ZrTi$_2$O$_6$ (space group C2), +0.75% isotropic strain within the (100) plane | CHGNet 0.3.0 (machine-learned potential) (remark: doubtful) | energy relative to the unstrained cell 0.112 meV/atom | mean in-plane stress, positive in tension 0.226 GPa